Calculations on the barium nickel fluoride BaNiF4 (Cmc21, #36) with r²SCAN+U yield a magnetic moment per atom of 0.00 Bohr magnetons per atom. Calculations on CrMoCl6 (R-3) with PBE yield a magnetic moment per atom of 0.75 Bohr magnetons per atom. Calculations on the thallium chromium telluride TlCr5Te8 (C2/m, #12) with r2SCAN yield a magnetic moment per atom of 1.07 Bohr magnetons per atom. With HSEsol, we obtain for the cesium tin bromide CsSn2Br5 (I4/mcm, #140) a magnetic moment per atom of 0.00 Bohr magnetons per atom. With r2SCAN, we obtain for intermetallic Pb3Bi (Pmm2, #25) a magnetic moment per atom of 0.00 Bohr magnetons per atom. Calculations on VO(OH)2 (C2/c) with r2SCAN yield a magnetic moment per atom of 0.00 Bohr magnetons per atom. With r²SCAN+rVV10, we obtain for FeHfI3Cl3 (Pmn21) a magnetic moment per atom of 0.00 Bohr magnetons per atom. With HSEsol, we obtain for the cesium platinum selenide Cs2Pt3Se4 (Fmmm, #69) a magnetic moment per atom of 0.00 Bohr magnetons per atom. Calculations on the iron osmium chloride FeOsCl8 (Cmcm, #63) with r²SCAN+U+rVV10 yield a magnetic moment per atom of 0.00 Bohr magnetons per atom. With r2SCAN, we obtain for GdCuAs2 (P4/nmm) a magnetic moment per atom of 0.00 Bohr magnetons per atom. With r2SCAN, we obtain for intermetallic TiVRh6 (Fm-3m, #225) a magnetic moment per atom of 0.00 Bohr magnetons per atom. With r²SCAN+U, we obtain for the actinium bismuth iron oxide AcBi3Fe4O12 (Pm, #6) a magnetic moment per atom of 0.00 Bohr magnetons per atom. Calculations on intermetallic Li2Ag2Sn (R-3m, #166) with r2SCAN yield a magnetic moment per atom of 0.00 Bohr magnetons per atom. With r²SCAN+U, we obtain for LiMnRe3O12 (P1) a magnetic moment per atom of 0.00 Bohr magnetons per atom. With r2SCAN, we obtain for intermetallic ScHfAl4 (F-43m, #216) a magnetic moment per atom of 0.00 Bohr magnetons per atom. With r2SCAN, we obtain for the cesium silver selenide Cs3AgSe2 (R-3c, #167) a magnetic moment per atom of 0.00 Bohr magnetons per atom. Calculations on the gadolinium vanadium boride GdV2B6 (P6/mmm, #191) with r2SCAN yield a magnetic moment per atom of 0.76 Bohr magnetons per atom. Calculations on CaCr2O4 spinel with PBE yield a magnetic moment per atom of 0.00 Bohr magnetons per atom. Calculations on the gadolinium yttrium fluoride GdYF6 (P21/m, #11) with r2SCAN (remark: the magnetic order is undecided) yield a magnetic moment per atom of 0.88 Bohr magnetons per atom. Calculations on Li7Ge2O6F3 (P-31m, #162) with r²SCANh yield a magnetic moment per atom of 0.00 Bohr magnetons per atom. Calculations on the thallium mercury sulfide Tl2Hg3S4 (P1, #1) with r²SCAN+rVV10 yield a magnetic moment per atom of 0.00 Bohr magnetons per atom. Calculations on intermetallic Pt5In6 (P4/mmm, #123) with PBE yield a magnetic moment per atom of 0.00 Bohr magnetons per atom. Calculations on the radium barium lead oxide RaBaPb2O6 (Imm2, #44) with r2SCAN yield a magnetic moment per atom of 0.00 Bohr magnetons per atom. With r2SCAN, we obtain for the titanium tin oxide Ti2SnO6 (P42/mnm, #136) a magnetic moment per atom of 0.00 Bohr magnetons per atom. With r2SCAN, we obtain for intermetallic Co5Ni (P-3m1, #164) a magnetic moment per atom of 1.71 Bohr magnetons per atom. With r2SCAN, we obtain for Cs2UO2Br4 (P21/c, #14) a magnetic moment per atom of 0.00 Bohr magnetons per atom. Calculations on Zr5BeSn3 (P63/mcm) with PBEsol yield a magnetic moment per atom of 0.00 Bohr magnetons per atom. With r2SCAN, we obtain for the titanium cobalt beryllium silicide TiCo4Be2Si (I4/mmm, #139) a magnetic moment per atom of 0.00 Bohr magnetons per atom. Calculations on NbMnAl (P-62m) with r2SCAN yield a magnetic moment per atom of 0.85 Bohr magnetons per atom. With r2SCAN, we obtain for the calcium mercury antimonide CaHgSb2 (P4/nmm, #129) a magnetic moment per atom of 0.00 Bohr magnetons per atom. With r2SCAN, we obtain for the manganese nickel silicide Mn3Ni2Si (Fd-3m, #227) (remark: the magnetic order is undecided) a magnetic moment per atom of 0.70 Bohr magnetons per atom. With r2SCAN, we obtain for MnNiCuIn (F-43m) a magnetic moment per atom of 1.06 Bohr magnetons per atom.